Computed values

With r²SCAN+rVV10, we obtain for o-ZrO2 (Pca2₁, polar) (in-plane lattice fixed to the polar phase's (011) plane at +1% biaxial strain, most stable orientation of this phase) a mean Bader charge of Zr of 2.69 e and a mean Bader charge of O of -1.35 e.
Calculations on C-doped monoclinic ZrO2 (P21/c) with C on 3.12% of anion sites and charge-compensating vacancies on 3.12% of O sites (no applied stress or strain, modeled with a Zr32C2O60 cell) with r²SCAN+rVV10 yield a mean Bader charge of Zr of 2.64 e, a mean Bader charge of O of -1.34 e and a mean Bader charge of C of -1.91 e.